Li2TaSbO6 in R-3
functional: revTPSS
electron effective mass: 0.64 electron masses

Cd$_2$Sn$_3$O$_8$ in No. 12
functional: LDA
electron effective mass: 0.20 electron masses

Al8Se5S3 in P3m1
functional: r2SCAN+D3(BJ)
electron effective mass: 0.55 electron masses

SnZnO2 in P4mm, at 3 GPa
functional: rVV10
electron effective mass: 0.49 electron masses

ScPb2NbO6 in P4/mmm
functional: LAK
remark: doubtful
electron effective mass: 0.47 electron masses

CaMgCl$_4$ in No. 123
functional: PBEsol
electron effective mass: 0.42 electron masses

In3AlN4 in Pm, -1% uniaxial strain along [100]
functional: mBJ
electron effective mass: 0.18 electron masses

Ca$_2$ScNbO$_6$ in No. 25
functional: PBE
remark: doubtful
electron effective mass: 1.04 electron masses

RbKAl$_2$F$_8$ in No. 65
functional: PBEsol
electron effective mass: 0.51 electron masses

MgSn$_2$O$_5$ in No. 63
functional: PBEsol
electron effective mass: 0.25 electron masses

AgMgBO$_3$ in No. 15, on the lattice of NaMgBO3
functional: r2SCAN+rVV10
electron effective mass: 0.37 electron masses

cubic CsCdCl3 in Pm-3m
functional: PBEsol
electron effective mass: 0.24 electron masses

YScInN3 in Imm2
functional: revPBE
electron effective mass: 0.40 electron masses

Ge$_5$SSe$_2$Te$_2$ in No. 8
functional: PBEsol
remark: doubtful: the gap is so narrow that the bands may be inverted
electron effective mass: 0.12 electron masses

Y2ScInN4 in I-4m2, +3% biaxial strain in the (001) plane
functional: PBE
electron effective mass: 0.35 electron masses

ZrGeO$_4$ in No. 31, +1.5% biaxial strain in the (100) plane
functional: PBE
electron effective mass: 0.37 electron masses